Simulation summary

## ScSn$_2$TaO$_6$ (Fm$\bar{3}$m)
PBEsol results
cell volume per atom: 13.2 Å^3/atom

## In$_5$GaAs$_4$Sb$_2$ (P3m1)
r2SCAN results
ΔE$_f$: -0.30 eV per atom